Computed values

Task: estimate the r2SCAN result for Li5InO4 (space group C2/m).
Answer: static dielectric constant κ 8

Q: What does r2SCAN give for AgInCl4 (space group I-4, No. 82) (at 3 gigapascals)?
A: The static dielectric constant κ is 6.

Q: What does r2SCAN give for NaBa4AuC2O10 (space group I-42m, No. 121) (at 12 gigapascals)?
A: The static dielectric constant κ is 11.

Task: estimate the PBEsol result for La2S2Te (space group Immm).
Answer: static dielectric constant κ 13